Simulation summary

compound  symmetry  system  theory  remark  result
Ca3Sb4O13  R3m  -  r2SCAN  -  energy of formation -2.1 eV/atom
Pt on Ru(0001)  -  -  RPBE with the computational hydrogen electrode  -  overpotential of oxygen reduction 0.403 V; overpotential of hydrogen evolution 0.06 V
Ag₉Au₂Sb  C2/m, no. 12  -  PBEsol  -  net moment 0.0 μB/atom
BaMo2P2  I4/mmm  (001) surface  PBE  -  surface energy 0.6 J/m2
LaRh₃Ge  P4mm, no. 99  -  r2SCAN  -  density 9.41 g/cm³; energy above competing phases 73 meV/atom; cohesive energy 5.52 eV/atom; states at Fermi level 0.81 per eV per atom
KLi₃SiO₄  P1, no. 1  -  r2SCAN  -  calculated least direct gap 4.54 eV
L12 NbRu3  Pm-3m  (221) surface  PBE  -  surface energy 2.5 J/m2
SnS:Na ([Na] = 10^19.48 cm⁻³, growth temperature 300 °C, anion share 1)  -  -  VASP (PBEsol)  an upper limit  log10 of the compensating charge per cm³ 12
Al2O3: α-Al2O3 with 1 N added and 3 O removed, in charge state +1, structure ee518d  -  -  Ours   (PBEsol)  -  energy from the start -0.45 eV
EuCu₂Te₂  P-3m1, no. 164  face: (0 0 1)  PET-OMat, on slabs that it relaxed and DFT didn't  -  mean surface energy of the equilibrium shape, from slabs that a learned potential alone relaxed 0.13 J/m²; share of the equilibrium shape on its main form of face, from slabs that a learned potential alone relaxed 56 %; flatness of the equilibrium shape, from slabs that a learned potential alone relaxed 2.03; elongation of the equilibrium shape, from slabs that a learned potential alone relaxed 1; sphericity of the equilibrium shape, from slabs that a learned potential alone relaxed 0.78; share of the equilibrium shape on {001}, from slabs that a learned potential alone relaxed 44 %
MgF2  Pa-3  -  TASK  -  calculated excess of the least direct gap over the band gap in TASK 0.00 eV
Ba₂CuO₂I  Pmmn, no. 59  gap: HSE06, wavelength: 589, thickness: 500  an independent-particle absorption spectrum (r2SCAN+rVV10, shifted to HSE06's gap)  -  Abbe number 22.4